| crystal | space group | functional | result |
|---|---|---|---|
| MgWPd6 | P4/mmm | r2SCAN-L | DOS within ~0.4 eV of E_F 0.447 states/eV per atom |
| SrTeV₂O₈ | C2/m, No. 12 | optB88-vdW | calculated VBM–CBM gap 1.70 eV |